{"formula": "film of Nb₅Si₃ on Si(111), with interfacial Sn", "xc": "r2SCAN meta-GGA", "interfacial energy σ [J m⁻²]": 1.33}
{"formula": "hexagonal CdS(101̄0)/orthorhombic BaZnOS(110)", "xc": "r2SCAN+rVV10", "work of interfacial separation [J m⁻²]": 0.93, "shortest distance across the interface [Å]": 2.27, "interface dipole [eV]": 0.71}
{"formula": "largely disordered Rh3Y on amorphous ZrO2 with 7 O/nm² between them", "xc": "r2SCAN meta-GGA", "remark": "a learned potential made the glass; this method failed its lab check", "EWF [eV]": 4.719}
{"formula": "In₀.₇₅Ga₀.₂₅As₀.₈₁₂₅Sb₀.₁₈₇₅/InAs₁₋ₓSbₓ (x = 0.0625) heterojunction, coherently strained to (110)-oriented GaSb", "xc": "HSE06 + spin-orbit coupling", "ΔE_c (InAs₀.₉₃₇₅Sb₀.₀₆₂₅ relative to In₀.₇₅Ga₀.₂₅As₀.₈₁₂₅Sb₀.₁₈₇₅) [eV]": -0.032, "ΔE_v (In₀.₇₅Ga₀.₂₅As₀.₈₁₂₅Sb₀.₁₈₇₅ relative to InAs₀.₉₃₇₅Sb₀.₀₆₂₅) [eV]": 0.149, "calculated bandgap of In₀.₇₅Ga₀.₂₅As₀.₈₁₂₅Sb₀.₁₈₇₅ [eV]": 0.093, "calculated bandgap of InAs₀.₉₃₇₅Sb₀.₀₆₂₅ [eV]": 0.209}
{"formula": "hexagonal Ru(0001) contact to cubic GaN(110)", "expt.": "Ru on GaN: Schottky barrier for electrons = 0.73 eV (n-type, Pt/Ru bilayer contact, I-V)", "xc": "r2SCAN+rVV10 with HSE06 band edges", "remark": "this method failed a lab check: a barrier's change between two metals on one substrate", "n-type Schottky barrier height [eV]": 0.98, "p-type Schottky barrier height [eV]": 2.03}
{"formula": "orthorhombic Cu₂GeTe₃(010)/hexagonal CdS(112̄0)", "xc": "r2SCAN+rVV10", "shortest distance across the interface [Å]": 2.26, "interface dipole [eV]": -0.39}
{"formula": "monoclinic MgWO₄(010) on an orthorhombic GeSe(100) substrate", "xc": "r2SCAN+rVV10 with HSE06 band edges", "ΔE_v (MgWO₄ relative to GeSe) [eV]": -2.88, "ΔE_c (MgWO₄ relative to GeSe) [eV]": 0.60}
{"formula": "crystalline Nb3Ti on amorphous Al2O3", "xc": "r2SCAN meta-GGA", "remark": "a learned potential made the glass; this method failed its lab check", "EWF [eV]": 3.812}
{"formula": "crystalline Pt₃Cd in contact with amorphous HfSiO₄, interfacial oxygen 7 nm⁻²", "xc": "r2SCAN meta-GGA", "remark": "a learned potential made the glass; this method failed its lab check", "EWF [eV]": 6.086}
{"formula": "crystalline Al₃Mg in contact with amorphous Al₂O₃, interfacial oxygen 2 nm⁻²", "xc": "r2SCAN with HSE06 band edges", "remark": "a learned potential made the glass; doubtful", "p-type Schottky barrier height [eV]": 5.222}
{"formula": "amorphous Si1O1.45N0.36 on monolayer WSe2", "xc": "r2SCAN meta-GGA", "remark": "a learned potential made the glass; this method failed its lab check", "insulator mass density ρ [g/cm3]": 2.407, "high-frequency dielectric constant of the insulator": 2.474}
{"formula": "film of LaB₆ on 6H-SiC(0001̄)", "xc": "r2SCAN with HSE06 band edges", "remark": "this method failed its lab check", "n-type Schottky barrier height [eV]": 2.48, "p-type Schottky barrier height [eV]": 0.42}
{"formula": "Pt(111) in contact with AlN(112̄0)", "xc": "r2SCAN+rVV10", "metal–substrate distance [Å]": 2.01}
{"formula": "film of Zr₂Ga on c-BN(110)", "xc": "r2SCAN with HSE06 band edges", "remark": "this method failed its lab check", "n-type Schottky barrier height [eV]": 3.54, "p-type Schottky barrier height [eV]": 2.24}
{"formula": "tetragonal SnO₂(100)/trigonal SnSe₂(0001)", "xc": "r2SCAN+rVV10", "work of interfacial separation [J m⁻²]": 0.34, "shortest distance across the interface [Å]": 2.98, "interface dipole [eV]": 0.64}
{"formula": "monolayer HfSe₂ in contact with In(001)", "xc": "r2SCAN+rVV10 with HSE06 band edges", "remark": "this method failed a lab check: a barrier's change between two contacts, against spectra", "n-type Schottky barrier height [eV]": 0.214, "p-type Schottky barrier height [eV]": 0.922}